tetragonal In$_{2}$Sn$_{2}$BiSb (P$\bar{4}$m2, No. 115)
functional: HSEsol
remark: doubtful
near-Fermi-level density of states (DOS, window half-width ≈ 0.4 eV): 0.232 states/eV per atom

cubic Laves phase YbPt$_{2}$, Ir substitutional on Pt, site fraction 1/16
functional: r²SCAN
remark: doubtful
near-Fermi-level density of states (DOS, window half-width ≈ 0.4 eV): 4.239 states/eV per atom

tetragonal BaRhAl$_{6}$ (P4/mmm, No. 123), neutral Al-on-Rh antisite, cell size N$_{atoms}$ = 32
functional: HSE
near-Fermi-level density of states (DOS, window half-width ≈ 0.4 eV): 0.270 states/eV per atom

monoclinic Nb$_{3}$VO$_{8}$ (C2/m, No. 12)
functional: r2SCAN-L
near-Fermi-level density of states (DOS, window half-width ≈ 0.4 eV): 0.339 states/eV per atom
spin polarization near E$_{F}$: 23.28 %
highest spin magnetic moment among all atomic sites: 2.256 Bohr magnetons

Cs2VBr6 (Fm-3m)
functional: AM05
near-Fermi-level density of states (DOS, window half-width ≈ 0.4 eV): 0.461 states/eV per atom
spin polarization near E$_{F}$: 98.06 %
highest spin magnetic moment among all atomic sites: 1.090 Bohr magnetons

tetragonal PtNi$_{3}$Al$_{4}$ (I4/mmm, No. 139)
functional: vdW-DF-cx
near-Fermi-level density of states (DOS, window half-width ≈ 0.4 eV): 0.422 states/eV per atom

tetragonal Hf$_{3}$Au$_{5}$ (P4/mmm, No. 123), neutral Au vacancy (site 3 of 3), cell size N$_{atoms}$ = 32
functional: LDA
near-Fermi-level density of states (DOS, window half-width ≈ 0.4 eV): 0.569 states/eV per atom

tetragonal La$_{4}$Cu$_{3}$Bi$_{8}$ (P$\bar{4}$m2, No. 115), neutral Cu vacancy (site 2 of 3), cell size N$_{atoms}$ = 30
functional: r2SCAN+SOC
near-Fermi-level density of states (DOS, window half-width ≈ 0.4 eV): 0.377 states/eV per atom

TaMo2 (P4/mmm), neutral Mo vacancy (next to 10 Mo and 4 Ta), 24-atom cell
functional: r²SCAN
near-Fermi-level density of states (DOS, window half-width ≈ 0.4 eV): 0.658 states/eV per atom

monoclinic Hf$_{2}$Nb$_{3}$TiC$_{6}$ (C2/m, No. 12)
functional: HSE
near-Fermi-level density of states (DOS, window half-width ≈ 0.4 eV): 0.251 states/eV per atom

hexagonal TiNbCN (P$\bar{6}$m2, No. 187), P substitutional on C (next to 5 Nb), 16.7% P substitution
functional: r²SCAN
near-Fermi-level density of states (DOS, window half-width ≈ 0.4 eV): 0.460 states/eV per atom

rhombohedral SrTa$_{3}$O$_{6}$ (R3m, No. 160), neutral Sr vacancy, cell size N$_{atoms}$ = 50
functional: r²SCAN
near-Fermi-level density of states (DOS, window half-width ≈ 0.4 eV): 0.382 states/eV per atom

tetragonal NbCrN (P4/nmm, No. 129), P substitutional on N, site fraction 1/8
functional: r²SCAN
near-Fermi-level density of states (DOS, window half-width ≈ 0.4 eV): 0.380 states/eV per atom

hexagonal SmCuSi (P6$_{3}$/mmc, No. 194)
functional: r²SCAN
near-Fermi-level density of states (DOS, window half-width ≈ 0.4 eV): 1.359 states/eV per atom
spin polarization near E$_{F}$: 70.30 %
highest spin magnetic moment among all atomic sites: 5.517 Bohr magnetons

rhombohedral Y$_{8}$CP$_{3}$S$_{4}$ (R$\bar{3}$m, No. 166), neutral Y self-interstitial, cell size N$_{atoms}$ = 32
functional: r2SCAN+SOC
near-Fermi-level density of states (DOS, window half-width ≈ 0.4 eV): 0.349 states/eV per atom

tetragonal Fe$_{6}$PtPdNi$_{4}$ (P4mm, No. 99), Ag substitutional on Ni (site 1 of 4), 25% Ag substitution
functional: GGA-PBEsol
near-Fermi-level density of states (DOS, window half-width ≈ 0.4 eV): 0.826 states/eV per atom
spin polarization near E$_{F}$: -50.61 %
M$_{tot}$ per cell: 18.93 Bohr magnetons
highest spin magnetic moment among all atomic sites: 2.832 Bohr magnetons

tetragonal CaMg$_{5}$Sc$_{4}$ (P4/mmm, No. 123), Lu substitutional on Sc (next to 8 Mg and 6 Sc), site fraction 1/16
functional: HSE
near-Fermi-level density of states (DOS, window half-width ≈ 0.4 eV): 0.742 states/eV per atom

cubic Ti$_{2}$Ni (Fd$\bar{3}$m, No. 227), Ga substitutional on Ni, site fraction 1/8
functional: r2SCAN+rVV10
near-Fermi-level density of states (DOS, window half-width ≈ 0.4 eV): 1.183 states/eV per atom

Mg4Au3Bi (R-3m), Pt substituting for Au (8-fold site), 16.7% Pt
functional: HISS
near-Fermi-level density of states (DOS, window half-width ≈ 0.4 eV): 0.246 states/eV per atom

triclinic Ti$_{3}$Te$_{5}$ (P$\bar{1}$, No. 2), P substitutional on Te (site 4 of 5), site fraction 1/20
functional: HSE
near-Fermi-level density of states (DOS, window half-width ≈ 0.4 eV): 0.426 states/eV per atom

tetragonal Ru$_{4}$RhAl$_{5}$ (P4/mmm, No. 123), Au substitutional on Ru (site 1 of 2), site fraction 1/16
functional: r²SCAN
near-Fermi-level density of states (DOS, window half-width ≈ 0.4 eV): 0.531 states/eV per atom

tetragonal Mg$_{12}$In$_{3}$Bi (P4/mmm, No. 123), Pb substitutional on Mg (site 1 of 5), site fraction 1/24
functional: GGA-PBEsol
near-Fermi-level density of states (DOS, window half-width ≈ 0.4 eV): 0.389 states/eV per atom

Ag5Pd3 (C2/m)
functional: r2SCAN+D3(BJ)-ATM
near-Fermi-level density of states (DOS, window half-width ≈ 0.4 eV): 0.354 states/eV per atom

rhombohedral Ba$_{8}$Pd$_{3}$Cu (R$\bar{3}$m, No. 166), Pt substitutional on Pd, site fraction 1/6
functional: GGA-PBEsol
near-Fermi-level density of states (DOS, window half-width ≈ 0.4 eV): 0.747 states/eV per atom

cubic TiMnFeAl (F$\bar{4}$3m, No. 216), Pb substitutional on Al, site fraction 1/8
functional: GGA-PBEsol
near-Fermi-level density of states (DOS, window half-width ≈ 0.4 eV): 0.856 states/eV per atom
spin polarization near E$_{F}$: -75.27 %
M$_{tot}$ per cell: 14.74 Bohr magnetons
highest spin magnetic moment among all atomic sites: 1.517 Bohr magnetons

monoclinic Ti$_{5}$VC$_{3}$N$_{3}$ (Pm, No. 6), neutral N vacancy (next to 5 Ti and 1 V), cell size N$_{atoms}$ = 24
functional: r²SCAN
near-Fermi-level density of states (DOS, window half-width ≈ 0.4 eV): 0.356 states/eV per atom

Ba4PdCuZn2 (P-6m2)
functional: GGA-PBEsol
near-Fermi-level density of states (DOS, window half-width ≈ 0.4 eV): 0.830 states/eV per atom

monoclinic Sn$_{5}$Ge$_{2}$Si$_{5}$ (Pm, No. 6)
functional: GGA-PBEsol
remark: doubtful
near-Fermi-level density of states (DOS, window half-width ≈ 0.4 eV): 0.128 states/eV per atom

cubic Pd$_{3}$Cd (Pm$\bar{3}$m, No. 221)
functional: r²SCAN
near-Fermi-level density of states (DOS, window half-width ≈ 0.4 eV): 0.827 states/eV per atom

Heusler ZrAu2In (Fm-3m), neutral H interstitial, 32-atom cell
functional: r²SCAN
near-Fermi-level density of states (DOS, window half-width ≈ 0.4 eV): 0.352 states/eV per atom

tetragonal MoWRh$_{6}$Al$_{4}$ (I4/mmm, No. 139)
functional: GGA-PBEsol
near-Fermi-level density of states (DOS, window half-width ≈ 0.4 eV): 0.406 states/eV per atom
arithmetic mean of the Voigt and Reuss shear moduli: 136.8 GPa
Young's modulus (Voigt–Reuss–Hill average): 345.6 GPa
maximum zone-centre vibrational frequency of the computational cell: 384.1 cm⁻¹
excess enthalpy over a mechanical mixture of P4/mmm WRh$_{3}$Al$_{2}$ and P4/mmm MoRh$_{3}$Al$_{2}$: -1.673 meV/atom
Poisson's ratio (Voigt–Reuss–Hill average): 0.263

monoclinic Co$_{5}$NiAgCu (P2, No. 3), neutral Ag vacancy, cell size N$_{atoms}$ = 32
functional: r²SCAN
near-Fermi-level density of states (DOS, window half-width ≈ 0.4 eV): 0.836 states/eV per atom
spin polarization near E$_{F}$: -68.21 %
M$_{tot}$ per cell: 41.24 Bohr magnetons
highest spin magnetic moment among all atomic sites: 2.102 Bohr magnetons